When the (0001) surface of Na6Cd2O2(O2)3 [R3m] is calculated with DFT (r2SCAN), the specific surface energy is 0.7 J/m².